Calculated properties

According to r²SCAN+rVV10, LiTbTe2 (I41/amd) has a formation enthalpy of -1.51 eV atom⁻¹.

At the r²SCAN+rVV10 level, TiKO₂F (Cmcm) shows an atomic volume of 13.2 Å³ per atom.